DFT results

Compound; Symmetry; Theory; Calculated energy gap [eV]
CsGaAlAsTe₂; P222₁; HSE06+D3; 1.66
SiSe; Cmcm; HSE; 0.54
LaC₉; P6/mmm; r²SCAN+rVV10; 0.00
FeNiSn; Cmcm; r²SCAN; 0.00